Simulation summary

WN (P6_3mc, no. 186), (10-10) facet, d_slab = 10.0 Å | DFT (PBEsol) | density of states within about 0.4 eV of the Fermi level 0.604 states/eV per atom